Calculated properties

K₂Cu₅Te₅ in Cmcm, orthorhombic, structure optimized with r2SCAN, axes chosen so that c > b > a by r²SCAN + SOC (remark: without dispersion, so weakly bound layers or chains may lie too far apart) → resistivity–mean free path product for transport along a, constant-λ approximation 18.7 ×10⁻¹⁶ Ω m², ρλ along the b axis at constant λ 2730 ×10⁻¹⁶ Ω m², ρ₀λ product along c (constant mean free path approximation) 190 ×10⁻¹⁶ Ω m², product of bulk resistivity and electron mean free path ρ0λ (constant λ, conductivity averaged over directions) 50.8 ×10⁻¹⁶ Ω m²
YPdGe in Imm2, orthorhombic, r2SCAN-relaxed structure, a < c < b by HSE → resistivity–mean free path product for transport along a, constant-λ approximation 14.8 ×10⁻¹⁶ Ω m², ρλ along the b axis at constant λ 48.2 ×10⁻¹⁶ Ω m², ρ₀λ product along c (constant mean free path approximation) 39.6 ×10⁻¹⁶ Ω m², product of bulk resistivity and electron mean free path ρ0λ (constant λ, conductivity averaged over directions) 26.4 ×10⁻¹⁶ Ω m²
CoSn-type RhPb by RPBE (remark: not checked against measurements; the phonons aren't converged; the lattice has imaginary phonons at 295 K in one or more functionals) → resistivity–mean free path product for transport along a, constant-λ approximation 49.4 ×10⁻¹⁶ Ω m², ρ₀λ product along c (constant mean free path approximation) 6.82 ×10⁻¹⁶ Ω m², directionally averaged resistivity–mean free path product, constant-λ approximation 16.0 ×10⁻¹⁶ Ω m²
Sc3Rh5B2 in P4/mbm, r2SCAN structure by HSE → resistivity–mean free path product for transport along a, constant-λ approximation 32.6 ×10⁻¹⁶ Ω m², ρ₀λ product along c (constant mean free path approximation) 11.5 ×10⁻¹⁶ Ω m², product of bulk resistivity and electron mean free path ρ0λ (constant λ, conductivity averaged over directions) 20.3 ×10⁻¹⁶ Ω m²
SrAuCd in Pnma, orthorhombic, crystal structure from r2SCAN, cell edges b, a, c in order of increasing length by r²SCAN + SOC → resistivity–mean free path product for transport along a, constant-λ approximation 23.4 ×10⁻¹⁶ Ω m², ρλ along the b axis at constant λ 15.3 ×10⁻¹⁶ Ω m², ρ₀λ product along c (constant mean free path approximation) 26.1 ×10⁻¹⁶ Ω m², product of bulk resistivity and electron mean free path ρ0λ (constant λ, conductivity averaged over directions) 20.5 ×10⁻¹⁶ Ω m²
CaGa₂Al₂ in I4/mmm, tetragonal, r²SCAN geometry by GGA-PBEsol → resistivity–mean free path product for transport along a, constant-λ approximation 13.8 ×10⁻¹⁶ Ω m², ρ₀λ product along c (constant mean free path approximation) 32.3 ×10⁻¹⁶ Ω m², product of bulk resistivity and electron mean free path ρ0λ (constant λ, conductivity averaged over directions) 17.1 ×10⁻¹⁶ Ω m²
Cu3Au-type Mg₃In by RPBE (remark: not checked against measurements) → ρλ at constant λ 9.13 ×10⁻¹⁶ Ω m²
C14 Laves phase Li₂Ca in P6₃/mmc, hexagonal, r²SCAN geometry by LAK → resistivity–mean free path product for transport along a, constant-λ approximation 12.3 ×10⁻¹⁶ Ω m², ρ₀λ product along c (constant mean free path approximation) 16.7 ×10⁻¹⁶ Ω m², product of bulk resistivity and electron mean free path ρ0λ (constant λ, conductivity averaged over directions) 13.5 ×10⁻¹⁶ Ω m²
MoRhP in Pnma, orthorhombic, crystal structure from r2SCAN, cell edges b, a, c in order of increasing length by HSE → resistivity–mean free path product for transport along a, constant-λ approximation 44.6 ×10⁻¹⁶ Ω m², ρλ along the b axis at constant λ 27.8 ×10⁻¹⁶ Ω m², ρ₀λ product along c (constant mean free path approximation) 76.7 ×10⁻¹⁶ Ω m², product of bulk resistivity and electron mean free path ρ0λ (constant λ, conductivity averaged over directions) 42.0 ×10⁻¹⁶ Ω m²
K₄Au₇Ge₂ in R-3m, rhombohedral, r²SCAN geometry by GGA-PBEsol → resistivity–mean free path product for transport along a, constant-λ approximation 50.9 ×10⁻¹⁶ Ω m², ρ₀λ product along c (constant mean free path approximation) 29.5 ×10⁻¹⁶ Ω m², product of bulk resistivity and electron mean free path ρ0λ (constant λ, conductivity averaged over directions) 41.0 ×10⁻¹⁶ Ω m²
CsCl-type LuRh, r²SCAN geometry by GGA-PBEsol → ρλ at constant λ 14.7 ×10⁻¹⁶ Ω m²
LaRh₃ in P6₃/mmc, hexagonal, r²SCAN geometry by HSE → resistivity–mean free path product for transport along a, constant-λ approximation 12.8 ×10⁻¹⁶ Ω m², ρ₀λ product along c (constant mean free path approximation) 14.3 ×10⁻¹⁶ Ω m², product of bulk resistivity and electron mean free path ρ0λ (constant λ, conductivity averaged over directions) 13.3 ×10⁻¹⁶ Ω m²
L10 PtZn in P4/mmm, r2SCAN structure by r²SCAN → resistivity–mean free path product for transport along a, constant-λ approximation 12.9 ×10⁻¹⁶ Ω m², ρ₀λ product along c (constant mean free path approximation) 7.97 ×10⁻¹⁶ Ω m², product of bulk resistivity and electron mean free path ρ0λ (constant λ, conductivity averaged over directions) 10.7 ×10⁻¹⁶ Ω m²
ZrPtGa in P-62c, hexagonal, r²SCAN geometry by LAK → resistivity–mean free path product for transport along a, constant-λ approximation 87.1 ×10⁻¹⁶ Ω m², ρ₀λ product along c (constant mean free path approximation) 18.8 ×10⁻¹⁶ Ω m², product of bulk resistivity and electron mean free path ρ0λ (constant λ, conductivity averaged over directions) 39.4 ×10⁻¹⁶ Ω m²
BaSb3 in C2/m, r2SCAN structure, axes c < b < a by HSE (remark: without dispersion, so weakly bound layers or chains may lie too far apart; its Fermi surface is small, so slight doping could change this greatly) → product of bulk resistivity and electron mean free path ρ0λ (constant λ, conductivity averaged over directions) 184 ×10⁻¹⁶ Ω m²
LaPd2Al3 in P6/mmm, r2SCAN structure by r²SCAN → resistivity–mean free path product for transport along a, constant-λ approximation 10.7 ×10⁻¹⁶ Ω m², ρ₀λ product along c (constant mean free path approximation) 15.4 ×10⁻¹⁶ Ω m², product of bulk resistivity and electron mean free path ρ0λ (constant λ, conductivity averaged over directions) 11.9 ×10⁻¹⁶ Ω m²